Formula, Case, Functional, Remark, Result
hydroxyl-covered monoclinic ZrO₂(1̄11) with a bridging OH density of 4.5 × 10¹⁴ cm⁻², "O atom (in C4H13HfN2O; bonded to H and Hf, and to Zr of the surface) of the adsorbed product of the step O-Hf(NMe2)3* + H2O → O-Hf(NMe2)2(OH)* + HNMe2 (earlier: Hf(NMe2)4 binds at O-H and loses NMe2 as HNMe2), coverage 0.75 per nm²", PBEsol ΔSCF on r²SCAN+rVV10 geometries, "its lab check passed, but had no case like this; the product may have lower forms", "O 1s BE (vs. E_vac of the adsorbate-free surface, one-point calibration to experiment) 536.84 eV; O 1s core-level shift with respect to the substrate line 2.02 eV"
H_i near the SiO₂/Al₀.₂₅Ga₀.₇₅N interfaces (polar faces of Al₀.₂₅Ga₀.₇₅N), "2.4 Å into the amorphous SiO2 from interface 1, the metal face, (0001), of Al0.25Ga0.75N against SiO2, bonded to 1 O at charge +1, bonded to 1 Al + 1 Si at charge -1", HSE, "one site in one model; a metastable level; the H stays a proton, with its electrons on the stack's own atoms; its depth differs with its charge; this method missed its lab check", "Et − Ev (0/-1), Al₀.₂₅Ga₀.₇₅N 1.79 eV; CTL (0/-1) depth below the Al₀.₂₅Ga₀.₇₅N CBM 1.93 eV; (0/-1) charge transition level above the VBM of amorphous SiO₂ 2.80 eV; CTL (0/-1) depth below the a-SiO₂ CBM 4.67 eV"